Computed values

Within RPBE, diffusion of Mn along the (11-21)[1-100] symmetric tilt GB in hcp Ru (remark: the same calculation in r2SCAN missed its lab check) is found to have a Mn_Ru–V_Ru pair migration barrier along [1-100] of 1.22 eV and a Mn_Ru–V_Ru pair migration barrier along [11-2-6] of 1.22 eV.